DFT results

When the (10-10) facet of TiNb2Ru3 (#164) (15.2 Å thick layer) is calculated with HSE (remark: doubtful: it includes the strain energy of another functional's geometry), the surface energy σ is 2.3 J/m2.

We ran GGA-PBEsol on the (100) facet of Nb2Mo3 (#12) (6.5 Å thick layer) and found that its surface energy σ is 3.1 J/m2.

We ran OFR2 on the (101) surface of NbPt3Al2 (P4/mmm) (13.7 Å film) (remark: doubtful: it includes the strain energy of another functional's geometry) and found that its surface energy σ is 2.0 J/m2.

We ran MACE-MPA-0 (machine-learned potential) on the (100) facet of InGaNSb (#31) (5.7 Å thick layer) and found that its surface energy σ is 0.4 J/m2.

When the (110) facet of Ti2V2GaS8 (#44) (9.7 Å thick layer) is calculated with HSE (remark: doubtful: it includes the strain energy of another functional's geometry), the surface energy σ is 0.3 J/m2.

We ran GGA-PBEsol on the (10-10) facet of Ti3MoRh2 (#164) (7.5 Å thick layer) and found that its surface energy σ is 2.8 J/m2.

When the (110) facet of TiPdZn2 (#216) (8.6 Å thick layer) is calculated with optB88-vdW (remark: doubtful: it includes the strain energy of another functional's geometry), the surface energy σ is 1.6 J/m2.

We ran WC on the (001) surface of VNiGe (Pnma) (14.0 Å film) (remark: doubtful: it includes the strain energy of another functional's geometry) and found that its surface energy σ is 2.2 J/m2.

When the (110) surface of ZrAu2 (I4/mmm) (10.0 Å film) is calculated with PET-MAD-S 1.6 (machine-learned potential), the surface energy σ is 1.3 J/m2.

When the (110) facet of RbKCdO2 (#107) (5.6 Å thick layer) is calculated with GGA-PBEsol, the surface energy σ is 0.2 J/m2.

We ran GGA-PBEsol on the (110) surface of Mg2La3In (P4/mmm) (5.5 Å film) and found that its surface energy σ is 0.9 J/m2.

When the (010) facet of P4N6O (#58) (3.4 Å thick layer) is calculated with PET-OMAD-S (machine-learned potential), the surface energy σ is 1.3 J/m2.

When the (010) facet of TiMnSb (#62) (7.6 Å thick layer) is calculated with LDA (remark: doubtful: it includes the strain energy of another functional's geometry), the surface energy σ is 1.6 J/m2.

When the (10-10) surface of Bi2AsTe (R-3m) (3.9 Å film) is calculated with GGA-PBEsol, the surface energy σ is 0.5 J/m2.

We ran r²SCAN on the (010) surface of Y3Pt2Ni (P21/m) (8.7 Å film) and found that its surface energy σ is 1.4 J/m2.

When the (001) surface of FeGeO3 clinopyroxene (C2/c) (5.0 Å film) is calculated with HSE (remark: doubtful: it includes the strain energy of another functional's geometry), the surface energy σ is 0.7 J/m2.

When the (010) surface of Sr6GeN2 (C2/m) (7.9 Å film) is calculated with GGA-PBEsol, the surface energy σ is 0.5 J/m2.

When the (010) facet of CuMnBiSe3 (#11) (5.9 Å thick layer) is calculated with HISS (remark: not the ground state; doubtful: it includes the strain energy of another functional's geometry), the surface energy σ is 0.6 J/m2.

We ran r²SCAN on the (11-20) facet of LiMgH3 (#148) (7.4 Å thick layer) and found that its surface energy σ is 0.6 J/m2.

When the (001) facet of CaPt4Ge2 (#136) (9.8 Å thick layer) is calculated with r²SCAN+SOC (remark: doubtful: it includes the strain energy of another functional's geometry), the surface energy σ is 1.4 J/m2.

When the (010) facet of Ti6MoCo5 (#65) (18.8 Å thick layer) is calculated with MACE-MPA-0 (machine-learned potential), the surface energy σ is 2.1 J/m2.

When the (010) facet of In4AlP2As3 (#8) (4.2 Å thick layer) is calculated with r²SCAN, the surface energy σ is 0.6 J/m2.

We ran HSE on the (001) facet of copper(II) hexafluorozirconate (#12) (8.3 Å thick layer) (remark: doubtful) and found that its surface energy σ is 0.2 J/m2.

When the (001) facet of SrBiAs (#63) (4.3 Å thick layer) is calculated with r²SCAN, the surface energy σ is 0.4 J/m2.